DFT-r2SCAN run on tetragonal La2Cu4Al3Sn (space group P-4m2) finished: free-carrier plasma energy without interband screening = 4.48 eV, minimum unscreened ħω_p over polarizations = 3.66 eV, position of the lowest plasmon resonance = 12.93 eV, −Re(ε)/Im(ε) at a wavelength of 633 nm = 0.08, total solar absorptance of an opaque surface = 40 %, daylight transmission at 10 nm thickness = 28 %
DFT-r2SCAN run on monoclinic MgIr (space group C2/m) finished: free-carrier plasma energy without interband screening = 4.08 eV, minimum unscreened ħω_p over polarizations = 3.41 eV, position of the lowest plasmon resonance = 13.29 eV, total solar absorptance of an opaque surface = 47 %, daylight transmission at 10 nm thickness = 16 %, spectral width of the hyperbolic regime = 0.00 eV